DFT results

| compound | space group | system | method | average outward relaxation of the first-neighbor shell around the defect [Å] | displacement d<sub>max</sub> of the most displaced host atom [Å] |
|---|---|---|---|---|---|
| GaAl5P3Sb3 | P1 | neutral Al vacancy (site 3 of 5), 24-atom cell | LDA | -0.315 | 0.532 |
| Ga<sub>4</sub>AlP<sub>3</sub>As<sub>2</sub> | Cm, monoclinic | neutral phosphorus antisite on the arsenic site, cell size N<sub>atoms</sub> = 30 | PBE | -0.068 | 0.076 |
| Sn<sub>3</sub>GeSi<sub>2</sub>N<sub>8</sub> | Pm, monoclinic | neutral silicon monovacancy (site 1 of 2), cell size N<sub>atoms</sub> = 28 | PBEsol | 0.288 | 0.596 |
| ScAl<sub>2</sub>GaO<sub>6</sub> | R3, rhombohedral | neutral scandium antisite on the gallium site, cell size N<sub>atoms</sub> = 40 | r2SCAN | 0.065 | 0.094 |
| YbTlSSe | R3m, rhombohedral | neutral thallium monovacancy, cell size N<sub>atoms</sub> = 28 | PBEsol | 0.039 | 0.087 |
| CuPt-ordered InGaAs2 | R3m | neutral As vacancy (next to 1 Ga and 3 In), 28-atom cell | PBEsol | -0.264 | 0.518 |
| MgCd<sub>2</sub>O<sub>3</sub> | P-3m1, trigonal | neutral cadmium monovacancy, cell size N<sub>atoms</sub> = 24 | PBE | 0.124 | 0.136 |
| MgZn<sub>2</sub>Te<sub>3</sub> | P-4m2, tetragonal | neutral zinc monovacancy (site 2 of 2), cell size N<sub>atoms</sub> = 24 | PBEsol | -0.188 | 0.213 |
| rubidium tetrafluoroborate | Cmcm, orthorhombic | neutral rubidium monovacancy, cell size N<sub>atoms</sub> = 36 | PBEsol | 0.061 | 0.205 |
| Pt<sub>2</sub>Sn<sub>3</sub> | P6<sub>3</sub>/mmc, hexagonal | neutral tin monovacancy (10-fold site), cell size N<sub>atoms</sub> = 30 | PBEsol | -0.062 | 0.209 |
| ordered Hf<sub>0.5</sub>Zr<sub>0.5</sub>N | Pm, monoclinic | neutral hafnium monovacancy (site 1 of 3), cell size N<sub>atoms</sub> = 24 | r2SCAN | 0.119 | 0.128 |
| ordered Mg<sub>0.75</sub>Zn<sub>0.25</sub>O | Cmmm, orthorhombic | neutral magnesium monovacancy (site 2 of 2), cell size N<sub>atoms</sub> = 32 | PBE | 0.148 | 0.148 |
| Ti<sub>3</sub>CN<sub>2</sub> | Immm, orthorhombic | neutral titanium monovacancy (site 1 of 2), cell size N<sub>atoms</sub> = 30 | PBEsol | 0.069 | 0.084 |
| Li<sub>2</sub>PdAl | F-43m, cubic | neutral aluminum monovacancy, cell size N<sub>atoms</sub> = 64 | PBEsol | -0.226 | 0.689 |
| Pb<sub>4</sub>SnS<sub>2</sub>Se<sub>3</sub> | C2/m, monoclinic | neutral lead monovacancy (site 2 of 2), cell size N<sub>atoms</sub> = 30 | r2SCAN | 0.119 | 0.287 |
| TiVZn6 | P4/mmm | neutral V-on-Zn antisite (next to 4 Ti and 8 Zn), 32-atom cell | PBE | -0.023 | 0.067 |
| WMo<sub>3</sub>S<sub>4</sub>Se<sub>4</sub> | P3m1, trigonal | neutral sulfur monovacancy (site 1 of 4), cell size N<sub>atoms</sub> = 36 | PBE+D3(BJ) | -0.042 | 0.043 |
| ordered ZrS<sub>1.5</sub>Te<sub>0.5</sub> | P3m1, trigonal | neutral sulfur monovacancy (site 1 of 3), cell size N<sub>atoms</sub> = 24 | PBE+D3(BJ) | 0.035 | 0.042 |
| MgHgSeTe | P3m1, trigonal | neutral selenium monovacancy, cell size N<sub>atoms</sub> = 36 | PBEsol | -0.096 | 1.767 |
| Ga<sub>2</sub>AlAs<sub>3</sub> | P3m1, trigonal | neutral arsenic monovacancy (next to 1 Al and 3 Ga), cell size N<sub>atoms</sub> = 24 | PBE | -0.172 | 0.425 |
| In6PAs5 | P3m1 | neutral In vacancy (site 1 of 6), 36-atom cell | PBE | -0.336 | 0.403 |
| ordered Sn<sub>1.5</sub>Ge<sub>1.5</sub>N<sub>4</sub> | R-3m, rhombohedral | neutral germanium antisite on the tin site, cell size N<sub>atoms</sub> = 28 | PBEsol | -0.095 | 0.098 |
| Sc<sub>3</sub>InGa<sub>2</sub>N<sub>6</sub> | Cm, monoclinic | neutral indium antisite on the scandium site (site 2 of 3), cell size N<sub>atoms</sub> = 24 | PBEsol | 0.046 | 0.064 |
| CsTlPb<sub>2</sub>F<sub>6</sub> | R3, rhombohedral | neutral lead monovacancy (site 2 of 2), cell size N<sub>atoms</sub> = 30 | PBE | 0.331 | 1.783 |